With DFT-r2SCAN, we obtain for orthorhombic Al₇Ag₄Ca₃ [Immm, No. 71] an incompressibility of 68 GPa.
Calculations on rhombohedral GaMg₂SbO₆ [R3, No. 146] with DFT-r2SCAN yield an incompressibility of 170 GPa.